crystal & symmetry & method & average Bader volume of C [Å^3] & average Bader volume of H [Å^3] & average Bader volume of O [Å^3] & average Bader volume of N [Å^3] & average Bader volume of S [Å^3] \\
\hline
C11H15N3O3S & P-1 & r2SCAN+rVV10 & 9.9 & 5.7 & 16.7 & 12.9 & 5.7 \\